[HSE06 hybrid DFT] TiSnO₄ in I4̄m2, tetragonal: calculated energy band gap = 4.00 eV
[HSE06 hybrid DFT] MgIn₂SiN₄ in I4̄2m, tetragonal: calculated energy band gap = 2.47 eV
[DFT-LDA] Au₂N₄TeSe in P1̄, triclinic, ordering with P1̄ symmetry, 67% of pairs unlike: calculated energy band gap = 1.05 eV
[PBEsol+SOC] VTaMnGe in F4̄3m, cubic, with the lattice vectors of VCrMnGe: calculated energy band gap = 0.00 eV
[HSEsol+SOC] HfZr₃Pb₂As₂ in P6̄m2, hexagonal: calculated energy band gap = 0.00 eV
[DFT (PBEsol)] PuCo₂ in Fd3̄m, cubic (remark: doubtful): calculated energy band gap = 0.00 eV
[r2SCAN+D3(BJ)] TiMo₂S₆ in Cm, monoclinic, +2% biaxial strain in (100), no Poisson relaxation: calculated energy band gap = 0.00 eV
[HSE06 hybrid DFT] Cd4GeSTe4 in I4mm: calculated energy band gap = 0.00 eV